Simulation summary

With LDA, we obtain for cubic Na3S4Sb a hole mass (harmonic mean over directions) of 0.926 m_e.
With r2SCAN, we obtain for Na2S4SiSr in P-421m (remark: doubtful) a hole mass (harmonic mean over directions) of 4.949 m_e.